First-principles data

Q: What does r2SCAN+SOC give for a neutral Zr vacancy in HfZrTiN3 [P3m1] (24-atom cell)?
A: The average DOS within approximately ±0.4 eV of the Fermi level is 0.309 states/eV per atom.